compound & space group & system & theory & remark & result \\
\hline
wurtzite AlN & P63mc & Ru on Al's site, charge +1, no free-carrier scattering, 1e20 defects/cm³, averaged over directions & HSE06 (partly with r2SCAN force constants) + T-matrix and Boltzmann transport & the same calculation in r2SCAN missed its lab check on dopants that give free carriers; the defect's scattering is probably a little low; from a small supercell, whose images affect the defect strongly & LTC at 300 K with the defect modelled solely by changes in interatomic force constants 213 W/m-K \\
monoclinic HfO2 & P2_1/c & Al_Hf center, q = -1, without phonon-carrier scattering, orientational average & PBEsol (partly with r2SCAN force constants) + T-matrix and Boltzmann transport & the same calculation in r2SCAN missed its lab check on dopants that give free carriers; the defect's scattering is probably a little low; the host's anharmonic force constants fit less well than usual & κL at 300 K with 1 × 10¹⁷ defects/cm³ 13.1 W/m-K; phononic thermal conductivity at 300 K with 1 × 10¹⁸ defects per cubic centimeter 13.1 W/m-K; κph (T = 300 K, n_def = 1 × 10¹⁹ cm⁻³) 12.9 W/m-K; lattice contribution to the thermal conductivity at 300 K with 1 × 10²⁰ defects per cm³ 11.2 W/m-K; kL (300 K, defect conc. 1e21 cm⁻³) 6.38 W/m-K \\
bromellite (BeO) & - & P_O center, charge state q = 0, spin S = 1/2, defect density 1×10²⁰ cm⁻³ & PBEsol (partly with r2SCAN force constants) + T-matrix and Boltzmann transport & the same calculation in r2SCAN missed its lab check; leaves out scattering by the defect's spin or reorientation; the change in the bonds probably reaches beyond the atoms calculated; from a small supercell, whose images affect the defect strongly; rough, as an atom is too loosely held to be harmonic & 300 K lattice thermal conductivity k⊥c 117 W/m-K; lattice contribution to the thermal conductivity in the c direction at 300 K 138 W/m-K \\
diamond (C) & - & W_C center, defect charge +1, spin moment 1 μB, 1×10²⁰ defects per cm³, phonon-electron scattering not included & HSE06 (partly with r2SCAN force constants) + T-matrix and Boltzmann transport & the same calculation in r2SCAN missed its lab check on dopants that give free carriers; leaves out scattering by the defect's spin or reorientation; rough, as its electronic state depends on the k-points; the force constants are rough & lattice thermal conductivity κL at 300 K in the mass-only approximation for defect scattering 524 W/m-K; LTC at 300 K with the defect modelled solely by changes in interatomic force constants 513 W/m-K \\
ZnInGaO4 & R3m & W on In's site, ordered model, charge +3, no free-carrier scattering, 1e20 defects/cm³, averaged over directions & HSE06 (partly with r2SCAN force constants) + T-matrix and Boltzmann transport & the same calculation in r2SCAN missed its lab check on dopants that give free carriers; the change in the bonds probably reaches beyond the atoms calculated; the real, disordered material conducts heat much less well & lattice thermal conductivity κL at 300 K in the mass-only approximation for defect scattering 23.4 W/m-K \\
alpha-Al2O3 & - & C_Al center, uncharged, unpaired electrons: 1, C shifted off its ideal site, 1E20 defects per cm³, mean over directions & PBEsol (partly with r2SCAN force constants) + T-matrix and Boltzmann transport & the same calculation in r2SCAN missed its lab check; leaves out scattering by the defect's spin or reorientation & lattice thermal conductivity κL at 300 K in the mass-only approximation for defect scattering 35.7 W/m-K; LTC at 300 K with the defect modelled solely by changes in interatomic force constants 30.4 W/m-K \\
beta-Si3N4 & - & Y_Si center, charge state -1, free-carrier scattering neglected, defect concentration 1 × 10²⁰ cm⁻³, directionally averaged & r2SCAN + T-matrix and Boltzmann transport & this method missed its lab check on dopants that give free carriers; the defect's scattering is probably a little low; this method makes the pure crystal's conductivity far too high & κL (300 K, boundary MFP 20 nm) 15.6 W/m-K; κL (300 K, boundary MFP 100 nm) 25.4 W/m-K; κL (300 K, boundary MFP 1000 nm) 35.3 W/m-K \\
zinc-blende SiC & - & Fe_C center, charge state +1, 1 unpaired electron, off-center Fe, resembling a vacancy-interstitial pair, phonon-carrier scattering neglected & HSE06 (partly with r2SCAN force constants) + T-matrix and Boltzmann transport & the same calculation in r2SCAN missed its lab check on dopants that give free carriers; the defect's scattering is probably a little low; leaves out scattering by the defect's spin or reorientation; may not be converged in the phonon mesh; from a small supercell, whose images affect the defect strongly & κL at 300 K with 1 × 10¹⁷ defects/cm³ 536 W/m-K; phononic thermal conductivity at 300 K with 1 × 10¹⁸ defects per cubic centimeter 502 W/m-K; κph (T = 300 K, n_def = 1 × 10¹⁹ cm⁻³) 368 W/m-K; lattice contribution to the thermal conductivity at 300 K with 1 × 10²⁰ defects per cm³ 178 W/m-K \\
beta-Ga2O3 & C2/m & W on Ga's site, octahedral Ga site, charge +3, no free-carrier scattering, 1e20 defects/cm³, axes b < c < a & HSE06 (partly with r2SCAN force constants) + T-matrix and Boltzmann transport & the same calculation in r2SCAN missed its lab check on dopants that give free carriers; the defect's scattering is probably a little low; the change in the bonds probably reaches beyond the atoms calculated & lattice contribution to the thermal conductivity parallel to a at 300 K 7.29 W/m-K; b-axis lattice thermal conductivity κ_lat at 300 K 11.4 W/m-K; phonon thermal conductivity normal to the (001) plane at 300 K 9.98 W/m-K \\
rutile SnO2 & P4_2/mnm & Ca_Sn center, charge state -2, free-carrier scattering neglected, defect concentration 1 × 10²⁰ cm⁻³, directionally averaged & PBEsol (partly with r2SCAN force constants) + T-matrix and Boltzmann transport & the same calculation in r2SCAN missed its lab check on dopants that give free carriers & lattice thermal conductivity κL at 300 K in the mass-only approximation for defect scattering 34.0 W/m-K \\
AlAs & - & Ni_i center, N_defect = 1E+20 cm-3, zero defect charge & HSE06 (partly with r2SCAN force constants) + T-matrix and Boltzmann transport & the same calculation in r2SCAN missed its lab check; rough, as an atom is too loosely held to be harmonic & κL (300 K, boundary MFP 20 nm) 7.04 W/m-K; κL (300 K, boundary MFP 100 nm) 14.3 W/m-K; κL (300 K, boundary MFP 1000 nm) 24.8 W/m-K \\
tetragonal GeO2 & - & In_Ge center, charge state -1, free-carrier scattering neglected, defect concentration 1 × 10²⁰ cm⁻³ & HSE06 (partly with r2SCAN force constants) + T-matrix and Boltzmann transport & the same calculation in r2SCAN missed its lab check on dopants that give free carriers; the defect's scattering is probably a little low & 300 K lattice thermal conductivity k⊥c 34.4 W/m-K; lattice contribution to the thermal conductivity in the c direction at 300 K 56.1 W/m-K \\